First-principles data

* Cl-covered Si(111), reaction AsH3(g) + Cl* → AsH2* + HCl(g) (exchange with a surface group; the two bonds swap partners) at a surface Si atom, 1.15 nm² cell: HSE06-D3(BJ)//r2SCAN+rVV10 with a CCSD(T) cluster correction (remark: not checked against measurements) adsorption energy E_ads of the reactant (negative = exothermic) -0.18 eV, reaction energy with reactants and products at infinite separation 0.26 eV, reaction energy ΔE from non-interacting reactants to adsorbed products, desorption not included 0.10 eV, desorption energy E_des of the gaseous product 0.16 eV